Simulation summary

1. inward migration of Si at the Al3Ti(110) surface with Al termination, starting at the energetically preferred surface site and ending at the preferred site in the first 2.15 Å below the surface, 1.4 Si atoms/nm²: rev-vdW-DF2 + harmonic transition-state theory (remark: not checked against measurements; metastable, as a structure with a displaced host atom lies lower; a lower minimum on the outer side makes the barrier from there higher; the saddle leads to a state with a displaced host atom) log10 k (k in s⁻¹) at 200 °C -4.6, log10 k (k in s⁻¹) at 300 °C -1.6, log10 k (k in s⁻¹) at 400 °C 0.4